r2SCAN predicts that an interstitial Ni in p-OSG (SiCOH), CH3/Si = 2/3 (q = -1, ensemble mean over amorphous models, lowest-energy site in each) (remark: this method missed its lab check; the glass is a bond-switching model) has a distance from Ni to its nearest atom of 1.78 Å.
r2SCAN gives interstitially incorporated Ni in amorphous SrTiO3 (q = 0, ensemble mean over amorphous models, lowest-energy site in each) (remark: this method missed its lab check; a learned potential made the glass) a distance from Ni to its nearest atom of 1.80 Å.
r2SCAN gives interstitial Ni in amorphous SiBCN containing 8% H (q = +1, ensemble mean over amorphous models, lowest-energy site in each) (remark: this method missed its lab check; the glass is a bond-switching model; the guest binds to a flaw of the glass in some cells; charge or spin leaves the guest in some cells) a distance from Ni to its nearest atom of 1.95 Å.
PBEsol predicts that substitutional Ni (Ta site) at the 1/2⟨111⟩ dislocation of edge character in Ta (space group Im-3m, No. 229) (1/2⟨111⟩(110) slip system, dislocation line along ⟨112⟩, one defect every 8.0 Å along the dislocation) has a distance from Ni to its nearest atom (in the bulk) of 2.79 Å and a Löwdin charge of Ni (in the bulk) of 0.50 e.